First-principles data

Compound & Space group & Case & Method & Remark & Result \\
\hline
Au4 Ba1 In2 & I4/mmm & 197Au Mössbauer spectroscopy & DFT-r2SCAN & - & quadrupole splitting (Au) 0.85 mm/s; field gradient Vzz (Au) 7.10 ×10²¹ V/m²; field gradient's asymmetry (Au) 0.91 \\
N3 Sc1 Y2 & P-3m1 & vacant Y site ($\mathrm{Va_{Y}}$) & r2SCAN with HSE06 band edges & - & unpaired electrons (charge +3) 0.00; unpaired electrons (charge +2) 1; unpaired electrons (charge -3) 0.00 \\
Ag3 In4 Sn1 Sr2 & P-4m2 & - & DFT-r2SCAN & - & elastic constant (C44) 7.7 GPa \\
I41md NbAs(001) on I-42m Zr3GeO8(001) & - & - & r2SCAN+rVV10 with HSE06 band edges & this method failed a lab check: a barrier's change between two metals on one substrate & electron barrier 1.46 eV; hole barrier 4.26 eV \\